Computed values

Q: What does HISS give for a regular As-As bond near the Al₂O₃/As-terminated GaAs(001) interface (1.5 Å into the GaAs from interface 2, the lower As-terminated (001) face of GaAs against Al2O3, at a site bonded to 1 Al + 1 As + 2 Ga) (remark: one site in one model; a lower state of another sort isn't counted; a charge may be bound only by the small cell; the same calculation in HSE06 missed its lab check)?
A: The thermodynamic charge transition level ε(0/-1) referenced to the GaAs valence band maximum is 1.50 eV.